DFT results

| formula | space group | theory | result |
|---|---|---|---|
| Mg3PtRh2Y3 | P-62m | r²SCAN | 4d-projected local density of states at the Fermi level per eV per yttrium atom 0.94; 4d-projected local density of states at the Fermi level per eV per rhodium atom 0.38; 5d-projected local density of states at the Fermi level per eV per platinum atom 0.14 |
| CuRh2Zr | P4/mmm | r²SCAN | 4d-projected local density of states at the Fermi level per eV per zirconium atom 0.36; 4d-projected local density of states at the Fermi level per eV per rhodium atom 0.89; 3d-projected local density of states at the Fermi level per eV per copper atom 0.31 |
| LaSi5 | C2/m | r²SCAN | 5d-projected local density of states at the Fermi level per eV per lanthanum atom 0.14; 4f-projected local density of states at the Fermi level per eV per lanthanum atom 0.040; 3p-projected local density of states at the Fermi level per eV per silicon atom 0.059 |
| ordered Mg0.5Zn0.5Rh | Fm-3m | r²SCAN | 4d-projected local density of states at the Fermi level per eV per rhodium atom 0.66; 3d-projected local density of states at the Fermi level per eV per zinc atom 0.023 |
| ordered ZrSn0.5Ge0.5Te | P-4m2 | r²SCAN | 5p-projected local density of states at the Fermi level per eV per tellurium atom 0.041 |
| HgTi | P4/mmm | r²SCAN | 3d-projected local density of states at the Fermi level per eV per titanium atom 1.10; 5d-projected local density of states at the Fermi level per eV per mercury atom 0.035 |
| MgPtIn2 | Cmcm | r²SCAN | 5d-projected local density of states at the Fermi level per eV per platinum atom 0.16; 5s-projected local density of states at the Fermi level per eV per indium atom 0.068; 5p-projected local density of states at the Fermi level per eV per indium atom 0.42 |
| AsLa6P2Sb3 | C2/m | r²SCAN+rVV10 | 5d-projected local density of states at the Fermi level per eV per lanthanum atom 0.065; 4f-projected local density of states at the Fermi level per eV per lanthanum atom 0.015; 5s-projected local density of states at the Fermi level per eV per antimony atom 0.00; 5p-projected local density of states at the Fermi level per eV per antimony atom 0.084; 4s-projected local density of states at the Fermi level per eV per arsenic atom 0.00; 4p-projected local density of states at the Fermi level per eV per arsenic atom 0.043 |
| MgCoSb | P4/nmm | r²SCAN | 3d-projected local density of states at the Fermi level per eV per cobalt atom 0.75; 5s-projected local density of states at the Fermi level per eV per antimony atom 0.020; 5p-projected local density of states at the Fermi level per eV per antimony atom 0.36 |
| Ag8CaZn2 | C2/m | r²SCAN | 3d-projected local density of states at the Fermi level per eV per calcium atom 0.37; 4d-projected local density of states at the Fermi level per eV per silver atom 0.030; 3d-projected local density of states at the Fermi level per eV per zinc atom 0.004 |
| AuCaPd | Imma | r²SCAN | 3d-projected local density of states at the Fermi level per eV per calcium atom 0.20; 4d-projected local density of states at the Fermi level per eV per palladium atom 0.14; 5d-projected local density of states at the Fermi level per eV per gold atom 0.058 |
| La2Sn9Sr | P4/mmm | r²SCAN | 4d-projected local density of states at the Fermi level per eV per strontium atom 0.26; 5d-projected local density of states at the Fermi level per eV per lanthanum atom 0.46; 4f-projected local density of states at the Fermi level per eV per lanthanum atom 0.23; 5s-projected local density of states at the Fermi level per eV per tin atom 0.076; 5p-projected local density of states at the Fermi level per eV per tin atom 0.45 |
| Ca2RhZn3Ge4 | P-4m2 | r²SCAN | 3d-projected local density of states at the Fermi level per eV per calcium atom 0.26; 4d-projected local density of states at the Fermi level per eV per rhodium atom 0.88; 3d-projected local density of states at the Fermi level per eV per zinc atom 0.015; 4s-projected local density of states at the Fermi level per eV per germanium atom 0.055; 4p-projected local density of states at the Fermi level per eV per germanium atom 0.37 |
| Sr2Cu4Zn5 | C2/m | r²SCAN | 4d-projected local density of states at the Fermi level per eV per strontium atom 0.69; 3d-projected local density of states at the Fermi level per eV per copper atom 0.076; 3d-projected local density of states at the Fermi level per eV per zinc atom 0.007 |
| Sr3Pt3Si | C2/m | r²SCAN | 4d-projected local density of states at the Fermi level per eV per strontium atom 0.31; 5d-projected local density of states at the Fermi level per eV per platinum atom 0.16; 3p-projected local density of states at the Fermi level per eV per silicon atom 0.44 |
| Cu4Sc5Zn | P4/mmm | r²SCAN | 3d-projected local density of states at the Fermi level per eV per scandium atom 0.81; 3d-projected local density of states at the Fermi level per eV per copper atom 0.11; 3d-projected local density of states at the Fermi level per eV per zinc atom 0.014 |
| As2Sb3SeY6 | C2/m | r²SCAN+rVV10 | 4d-projected local density of states at the Fermi level per eV per yttrium atom 0.28; 5s-projected local density of states at the Fermi level per eV per antimony atom 0.001; 5p-projected local density of states at the Fermi level per eV per antimony atom 0.067; 4s-projected local density of states at the Fermi level per eV per arsenic atom 0.001; 4p-projected local density of states at the Fermi level per eV per arsenic atom 0.049; 4p-projected local density of states at the Fermi level per eV per selenium atom 0.038 |
| C3Hf8In2N3 | P-3m1 | r²SCAN | 5d-projected local density of states at the Fermi level per eV per hafnium atom 0.35; 5s-projected local density of states at the Fermi level per eV per indium atom 0.021; 5p-projected local density of states at the Fermi level per eV per indium atom 0.14; 2p-projected local density of states at the Fermi level per eV per carbon atom 0.036; 2p-projected local density of states at the Fermi level per eV per nitrogen atom 0.050 |
| IrO6SrY | P-31c | r²SCAN | 4d-projected local density of states at the Fermi level per eV per strontium atom 0.055; 4d-projected local density of states at the Fermi level per eV per yttrium atom 0.060; 5d-projected local density of states at the Fermi level per eV per iridium atom 1.52; 2p-projected local density of states at the Fermi level per eV per oxygen atom 0.46 |
| Au2InMg7 | I4/mmm | r²SCAN | 5d-projected local density of states at the Fermi level per eV per gold atom 0.027; 5s-projected local density of states at the Fermi level per eV per indium atom 0.052; 5p-projected local density of states at the Fermi level per eV per indium atom 0.66 |
| CaAu4Ga2Sn | R-3m | r²SCAN | 3d-projected local density of states at the Fermi level per eV per calcium atom 0.23; 5d-projected local density of states at the Fermi level per eV per gold atom 0.067; 4s-projected local density of states at the Fermi level per eV per gallium atom 0.068; 4p-projected local density of states at the Fermi level per eV per gallium atom 0.41; 5s-projected local density of states at the Fermi level per eV per tin atom 0.051; 5p-projected local density of states at the Fermi level per eV per tin atom 0.38 |
| As4Ca2MnRh3 | P-4m2 | r²SCAN | 3d-projected local density of states at the Fermi level per eV per calcium atom 0.30; 3d-projected local density of states at the Fermi level per eV per manganese atom 0.51; 4d-projected local density of states at the Fermi level per eV per rhodium atom 0.81; 4s-projected local density of states at the Fermi level per eV per arsenic atom 0.076; 4p-projected local density of states at the Fermi level per eV per arsenic atom 0.44 |
| Ag2CaGa2 | P4/nmm | r²SCAN | 3d-projected local density of states at the Fermi level per eV per calcium atom 0.44; 4d-projected local density of states at the Fermi level per eV per silver atom 0.075; 4s-projected local density of states at the Fermi level per eV per gallium atom 0.052; 4p-projected local density of states at the Fermi level per eV per gallium atom 0.64 |
| Ag6Al4Sr | P-6m2 | r²SCAN | 4d-projected local density of states at the Fermi level per eV per strontium atom 0.71; 4d-projected local density of states at the Fermi level per eV per silver atom 0.069; 3p-projected local density of states at the Fermi level per eV per aluminum atom 0.50 |